Simulation summary

formula & system & theory & remark & infrared intensity (per cell, field normal to the surface) [km/mol] \\
\hline
OH-terminated α-cristobalite SiO₂(101) with 4.9 single Si-OH groups per nm² & band of the C-H stretch of CH3 bonded to N (the higher in wavenumber of 2 such; 4 modes per cell) at the reacting site after the step O-SiMe3* + Sn(NMe2)4 → O-Sn(NMe2)3* + SiMe3(NMe2) (earlier: SiMe3(NMe2) binds at O-H and loses NMe2 as HNMe2), 1.6 nm² cell & DFT (PBEsol) & not checked against measurements; the product may have lower forms & 12 \\